Computed values

splitting of Ta(CH3)F4* into TaF4* and CH3* on the Al3Ta(110) surface with aluminum as the outermost layer / rev-vdW-DF2 / r(Ta···C) of the scissile bond in the transition structure: 3.23 Å / absolute value of the transition-state imaginary frequency, frozen slab: 17 cm^-1 / net adsorbate charge at the transition state from Bader analysis: -2.27 e / ZPE difference between transition state and initial state: -0.01 eV